Simulation summary

Crystal & Case & Functional & Remark & E_ads before reaction (negative = bound) [eV] & Relative energy of the product (non-interacting reactants taken as zero) [eV] \\
\hline
otherwise Cl-terminated Si(001)-(2×1) & reaction Si3H8(g) → Si2H5* + SiH3* (dissociative adsorption) at the two atoms of one dimer (bare Si and bare Si), A_cell = 2.36 nm² & HSE06-D3(BJ)//r²SCAN+rVV10 & not checked against measurements & -0.95 & -2.98 \\